Calculated properties

LiSr<sub>2</sub>PuO<sub>6</sub> [P2<sub>1</sub>/c]; DFT-r2SCAN; mean electron mass: 26.00 m_e
Y5SnGe2 [I4/mcm]; DFT-r2SCAN; magnetisation: 0.047 T; spin polarisation at Fermi level: 64 %
IrAt<sub>3</sub> [C2/m]; r2SCAN+rVV10; hole density of states mass: 2.0 m_e; effective density of valence states at 300 K: 7.1e+19 per cm³; distance to the next valence band: 0.02 eV
La3Au4Ge4 [Immm]; DFT-r2SCAN; states at the Fermi level: 0.34 per eV per atom